Calculated properties

Within r2SCAN+U, CaMn2SnO6 [R3, rhombohedral] is found to have an enthalpy of formation of -2.26 eV per atom.